With MACE-MPA-0 (machine-learned potential), we obtain for VCrGaC (#164) a lowest optical phonon at the zone centre (negative if imaginary) of 79.34 cm⁻¹. Calculations on PtAuBi₂ (#164) with PET-OMat-S (machine-learned potential) yield a lowest optical phonon at the zone centre (negative if imaginary) of 58.45 cm⁻¹. With PET-MAD-S 1.6 (machine-learned potential), we obtain for GaAl3BSb5 (R3m) a lowest optical phonon at the zone centre (negative if imaginary) of 37.69 cm⁻¹. Calculations on HgZn₂S₂Se (#156) with DFT (PBEsol) yield a lowest optical phonon at the zone centre (negative if imaginary) of 25.28 cm⁻¹. Calculations on Mg₂LaAu₂Ga₂ (#166) with PET-MAD-S 1.6 (machine-learned potential) yield a lowest optical phonon at the zone centre (negative if imaginary) of 62.62 cm⁻¹. With MACE-MPA-0 (machine-learned potential), we obtain for V₂Hf₂C₃ (#160) a lowest optical phonon at the zone centre (negative if imaginary) of 98.26 cm⁻¹. Calculations on Ti₄AuAl₃ (#123) with DFT (PBEsol) yield a lowest optical phonon at the zone centre (negative if imaginary) of 75.06 cm⁻¹. Calculations on BiGaO₃ (#167) with SevenNet-l3i5 (machine-learned potential) yield a lowest optical phonon at the zone centre (negative if imaginary) of -134.3 cm⁻¹. With hybrid DFT (HSE06), we obtain for Mn₂P (dimanganese phosphide) (#194) a lowest optical phonon at the zone centre (negative if imaginary) of 119.3 cm⁻¹. Calculations on SnPtO₄ (#109) with DFT (PBEsol) yield a lowest optical phonon at the zone centre (negative if imaginary) of -54.42 cm⁻¹. Calculations on WRu8 (I4/mmm) with GFN1-xTB (tight binding) yield a lowest optical phonon at the zone centre (negative if imaginary) of 91.44 cm⁻¹. Calculations on SbGa₃Se₆ (#11) with PET-OMat-S+D3(BJ) (machine-learned potential) yield a lowest optical phonon at the zone centre (negative if imaginary) of -26.63 cm⁻¹. Calculations on GeSeTe (#71) with rVV10 yield a lowest optical phonon at the zone centre (negative if imaginary) of 30.23 cm⁻¹. With hybrid DFT (HSE06), we obtain for PdAuAgSn₂ (#156) a lowest optical phonon at the zone centre (negative if imaginary) of 43.13 cm⁻¹. With SevenNet-l3i5 (machine-learned potential), we obtain for Zn₃S₂Te (#186) a lowest optical phonon at the zone centre (negative if imaginary) of 20.27 cm⁻¹. Calculations on IrPtNi₂Al₄ (#107) with DFT (PBEsol) yield a lowest optical phonon at the zone centre (negative if imaginary) of 92.76 cm⁻¹. Calculations on C₁₂H₁₆NiO₂S₈ (#2) (at p = 2 GPa) with r2SCAN+D3(BJ) yield a lowest optical phonon at the zone centre (negative if imaginary) of 60.52 cm⁻¹. Calculations on FePd₆Cu (#123) with PET-OMat-S (machine-learned potential) yield a lowest optical phonon at the zone centre (negative if imaginary) of 95.28 cm⁻¹. Calculations on MgHg₅S₂Te₄ (#156) with PET-OMat-S (machine-learned potential) yield a lowest optical phonon at the zone centre (negative if imaginary) of 13.99 cm⁻¹. Calculations on Ag₇Cu (#69) with DFT (r2SCAN) yield a lowest optical phonon at the zone centre (negative if imaginary) of 60.07 cm⁻¹. Calculations on a 2D sheet of CdSnSeTe (biaxially strained in plane by -1%) with DFT (r2SCAN) yield a lowest optical phonon at the zone centre (negative if imaginary) of 18.70 cm⁻¹. With PET-OMat-S (machine-learned potential), we obtain for Mn₈Zn (#139) a lowest optical phonon at the zone centre (negative if imaginary) of -34.27 cm⁻¹. With DFT (PBEsol), we obtain for HfTi₂CrC₄ (#12) a lowest optical phonon at the zone centre (negative if imaginary) of 161.7 cm⁻¹. With MACE-MPA-0 (machine-learned potential), we obtain for Cs₂IrBr₅ (#123) a lowest optical phonon at the zone centre (negative if imaginary) of -29.58 cm⁻¹. With DFT (PBEsol), we obtain for Mg3Cd3Se4Te2 (P3m1) a lowest optical phonon at the zone centre (negative if imaginary) of 19.84 cm⁻¹. Calculations on HgGa2S2Se2 (P1) with DFT (PBEsol) yield a lowest optical phonon at the zone centre (negative if imaginary) of 50.69 cm⁻¹. With DFT-LDA, we obtain for TaVSi (#129) a lowest optical phonon at the zone centre (negative if imaginary) of 111.3 cm⁻¹. With PET-OMAD-S (machine-learned potential), we obtain for Y₆WSe₁₂ (#148) a lowest optical phonon at the zone centre (negative if imaginary) of -57.79 cm⁻¹. Calculations on PdGa₂F₅ (#123) with SevenNet-l3i5 (machine-learned potential) yield a lowest optical phonon at the zone centre (negative if imaginary) of -158.5 cm⁻¹. With PET-OMat-S (machine-learned potential), we obtain for NiTa₂O₆ (nickel tantalate) (#65) (remark: not the ground state) a lowest optical phonon at the zone centre (negative if imaginary) of 29.18 cm⁻¹. With EAM (force field), we obtain for Ti2Al7 (Fmmm) a lowest optical phonon at the zone centre (negative if imaginary) of 97.41 cm⁻¹. With DFT (PBEsol), we obtain for ZnSnP₁₄ (#62) (-1.5% axial strain in the [010] direction) a lowest optical phonon at the zone centre (negative if imaginary) of 33.54 cm⁻¹.